A Pt-on-Ge substitution (Pt_Ge) in orthorhombic perovskite ZnGeO3 (1-in-8 replacement) was studied in GGA-PBEsol, where its substitution energy equals 3.7 eV. Within HSEsol, a (10-11) slab of Sr4In2Ga (R-3m) (film 9.5 angstroms in thickness) is found to have a work function Φ of 2.8 eV.